Simulation summary

Si, Sn_Si-N_Si pair, charge 0, spin 1/2, about C3v symmetry, nucleus: Si with 4 Si at 2.35 to 2.36 Å, 6.0 Å from the atom with the most spin, mean of 3 alike by r2SCAN on HSE06 geometries -> net spin on the atom (in its Voronoi cell) 0.017 electrons
quartz (SiO2) (space group P3221), Sn_Si-F_O pair, charge 0, spin 1/2, about C1 symmetry, nucleus: Si with 4 O at 1.59 to 1.62 Å, 3.31 Å from the atom with the most spin by DD-PBE0 on HSE06 geometries -> net spin on the atom (in its Voronoi cell) 0.004 electrons